the aqueous oxidation of the Al-As bond of AlCl2(H2O)-AsH2 (a cluster model of AlAs) by H2O2, 3 further explicit waters, etchant at 1 mol/L, multistep oxidation
functional: ωB97M-V/SMD//B3LYP-D4
remark: this method missed its lab check; includes the metal's uptake of water; the metal may hold too few waters
Gibbs energy of the third intermediate relative to the separated reactants (with the bond whole and a new group other than water on the metal, 25 °C): -43.7 kJ/mol
Gibbs energy of the product complex relative to the separated reactants (25 °C): -399.6 kJ/mol